DFT results

We ran r2SCAN on the (131) surface of Hf6N5 [C2/m] (ending in Hf6N5 over Hf6N5) and found that its surface energy is 1.63 J/m2.
We ran r2SCAN+U on the (001) surface of Ni4Nb2O9 [Pbcn] (ending in half a plane of Ni over O, O, O, Nb, Ni, 3 O, Ni, Nb, O, O, O and 2 Ni) and found that its surface energy is 1.45 J/m2.